DFT results

Al in Fm-3m, Cr on Al's site / RPBE (remark: it's magnetic in only some functionals) / Cr defect site moment along the supercell's total magnetic moment 2.50 μ_B
the aqueous cleavage of the Si-N bond of Si(OH)3-NHSiF3 (a cluster model of silicon nitride) by HF, 3 further explicit waters, etchant at 1 mol/L, associative path / LC-ωPBE-D3(BJ)/SMD//B3LYP-D4 (remark: this method missed its lab check; in ωB97M-V/SMD it lies below a neighboring minimum, so is no barrier from that side) / Gibbs free energy of TS3 (Si-N bond cleavage) relative to the separated reactants at 25 °C 16.2 kJ/mol
CaPtIn2 in Cmcm, r2SCAN structure, axes a < c < b / LAK / average carrier speed at the Fermi level 7.79 ×10⁵ m/s
t-Hf0.5Zr0.5O2:Mg (P42/nmc) with 3.12% Mg on the cation sublattice and 1.56% charge-compensating V_O on the O sublattice, clamped to the polar phase's (001) plane at -3% biaxial strain, in its own lowest orientation, one quasi-random Zr16Hf15MgO63 cell / HSE06 on r2SCAN+rVV10 geometries (remark: not checked against measurements) / shift of the highest occupied level from its position in the polar Pca2_1 film, using anion alignment -0.03 eV / CBO with respect to the polar Pca21 film, aligned at the anions 0.31 eV
a regular Si-O bond near the interface of HfO2/SiO2 on Si0.75Ge0.25(001) strained to Si, 0.5 Å into the amorphous SiO2 from interface 1, the upper (001) face of Si0.75Ge0.25 against SiO2, total charge 0, reaction: Si-O + H2 → Si-H + H-O / RPBE + transition-state theory with a kT/h prefactor (remark: one path at one site in one model; may include a change elsewhere in the stack; the reactants have a lower arrangement; not checked against measurements) / log10 of the zero-point-energy-corrected forward reaction frequency in Hz (s⁻¹) at 125 °C -12.7 / log10 of the zero-point-energy-corrected forward reaction frequency in Hz (s⁻¹) at 400 °C -2.0
reaction Ir(MeCp)* → Ir* + (MeCp)* on Ir(111) / RPBE//rev-vdW-DF2 (remark: DFT didn't follow the whole path) / transition-state energy relative to the adsorbed reactant 2.04 eV
chlorinated m-HfO2(-111) with 9.2 Cl/nm², reaction Hf* + 4 Cl* + 4 CH4(g) → Hf vacancy + Hf(CH3)4(g) + 4 HCl(g) at a top Hf atom (originally bonded to 4 O and 3 Cl), 1.31 nm² cell / rev-vdW-DF2//r2SCAN+rVV10 (remark: r2SCAN+rVV10 missed its lab check on which materials etch; includes the strain of a crowded layer; may include a rearrangement of the surface) / overall energy of reaction per atom etched 9.57 eV
amorphous In-Ga-Zn oxide (In:Ga:Zn = 1:3:6), O atom (bonded to 1 In, 2 Ga and 1 Zn at 1.86 to 2.46 Å), defect-free, quenched sample 4 / HSE06 on r2SCAN geometries (remark: such values missed their lab check; a learned potential made the glass) / ¹⁷O C_Q 2.73 MHz
MoBr(CO)2⁻ formation by electron attachment to gas-phase MoBr2(CO)2 with loss of a neutral bromine atom / B2GP-PLYP-D3(BJ)//ωB97X-D3(BJ) (remark: not checked against measurements) / thermochemical threshold Eth(0 K) 0.82 eV
Si(100)-(2×1), with one H on each dimer atom, O atom (in O3Ru; bonded to Ru, and to Si of the surface) of reacted RuO4 (split into O2Ru (on Si) and 2 × O (on Si)), coverage 0.85 per nm² / r2SCAN ΔSCF on r2SCAN+rVV10 geometries (remark: not checked against measurements; other products may be lower) / O 1s CLS vs. Ru-bonded O in gas-phase RuO4 -4.84 eV / O 1s initial-state shift vs. Ru-bound O in RuO4(g) -2.98 eV / final-state effect on the O 1s core-electron binding energy shift from O bonded to Ru in gaseous RuO4 -1.86 eV
amorphous SiO2 surface model (OH coverage = 4.1 nm⁻²), band of the O-H stretch of hydrogen-bonded OH bonded to Si (the lower in wavenumber of 2 such; one mode per cell) at the reacting site after the step O-H* + SiH3(NiPr2) → O-SiH3* + HNiPr2, 1.5 nm² cell / GGA-PBEsol (remark: such values missed their lab check in r2SCAN+rVV10; one small patch, and a learned potential made the glass; the product may have lower forms) / ω_harm 3147 cm^-1
organosilicate glass (SiCOH) with two methyl groups to three Si (modelled as Si27C18O45H54), reaction Si-O + CH3OH → Si-OCH3 + H-O of one molecule with one Si-O bond, at one 1.62 Å bond picked as typical, with the attacked Si bonded to 3 O and 1 C, and the leaving O to 2 Si at an angle of 150° to the bond, with the molecule beside it, before it reacts / r2SCAN+rVV10 (remark: the glass is a bond-switching model) / r(Si_attacked–O_leaving) 1.62 Å / separation between the Si under attack and the incoming molecule's O 5.77 Å / interatomic distance between the reacting molecule's O and the migrating H 0.97 Å / distance between the leaving O and the transferred H 6.95 Å